Calculated properties

Compound  System  Functional  Remark  Piezoelectric coupling coefficient kt^2 [%]
wurtzite ZnO with Be on 25% of the cation sites  (0001) film at +3% biaxial strain, one quasi-random Zn36Be12O48 cell  LDA  not checked against measurements  13.1
Ca and Ge co-doped wurtzite AlN (12.5% and 12.5% of cation sites, respectively)  zero stress, one Al36Ca6Ge6N48 special quasirandom structure (SQS)  HSE06  the same calculation in r2SCAN+rVV10 missed its lab check  6.2
Mg-substituted wurtzite GaN, 6.25% on cation sites, with 2.08% of N sites vacant to compensate  zero stress, one Ga45Mg3N47 special quasirandom structure (SQS)  HSE06  not checked against measurements  2.1
Sr and Sn co-doped wurtzite AlN (4.17% and 4.17% of cation sites, respectively)  zero stress, one Al44Sr2Sn2N48 special quasirandom structure (SQS)  PBEsol  the same calculation in r2SCAN+rVV10 missed its lab check  7.5